{"formula": "InAlPSb", "sg": "P3m1", "xc": "DFT-PBEsol", "volume [Å³/atom]": 27.2}